{"compound": "normal spinel magnesium orthotitanate", "method": "GLLB-SC", "calculated band gap [eV]": 7.12}
{"compound": "FeWN2", "space_group": "P-6m2, #187", "method": "r2SCAN", "electronic DOS in a window of about ±0.4 eV centered on the Fermi energy [states/eV per atom]": 0.343, "highest spin moment of any atom [μB]": 3.377}